Simulation summary

the gas-phase dissociative electron attachment e⁻ + InMe2(O2CH) → InMe(O2CH) + CH3⁻ by PBE0-D3(BJ)//ωB97X-D3(BJ) (remark: not checked against measurements) => thermochemical threshold at 0 K 2.75 eV
dissociative electron attachment to gas-phase WSF yielding F⁻ and WS by r²SCAN-D4//ωB97X-D3(BJ) (remark: not checked against measurements; a ground state's spin is unsure) => thermochemical threshold at 0 K 3.19 eV
gas-phase dissociative electron attachment e⁻ + OsMe3 → OsMe2⁻ + CH3 by PBE0-D3(BJ)//ωB97X-D3(BJ) (remark: not checked against measurements) => thermochemical threshold at 0 K 1.73 eV
gas-phase dissociative ionization e⁻ + TiMeF3 → TiF3 + CH3⁺ + 2 e⁻ by PBE0-D3(BJ)//ωB97X-D3(BJ) (remark: not checked against measurements) => thermochemical threshold at 0 K 12.39 eV
gas-phase dissociative electron attachment e⁻ + InHMe → InMe⁻ + H by CCSD(T)//ωB97X-D3(BJ) (remark: not checked against measurements) => thermochemical threshold at 0 K 1.16 eV
the gas-phase ion-pair formation e⁻ + SiH2(NEt2)2 → SiH2(NEt2)⁻ + NEt2⁺ (rearranged) + e⁻ by B2GP-PLYP-D3(BJ)//ωB97X-D3(BJ) (remark: not checked against measurements) => thermochemical threshold at 0 K 8.03 eV
electron-induced dipolar dissociation of gaseous BCl(OH) into Cl⁻ and B(OH)⁺ by CCSD(T)//ωB97X-D3(BJ) (remark: not checked against measurements) => thermochemical threshold at 0 K 9.24 eV
gas-phase DI channel e⁻ + BOCl2 → 2e⁻ + BOCl⁺ + Cl by CCSD(T)//ωB97X-D3(BJ) (remark: not checked against measurements) => thermochemical threshold at 0 K 13.46 eV